Compound; Symmetry; System; Theory; E_vac − E_VBM [eV]
MgCdTe₂ (11-20) surface; P3m1; 11.4 Å film; DFT (PBE); 5.58